DFT results

Cd2SnSSe2 (P3m1), on the lattice of Cd2ZnSSe2 | AM05 | calculated direct band gap: 0.895 eV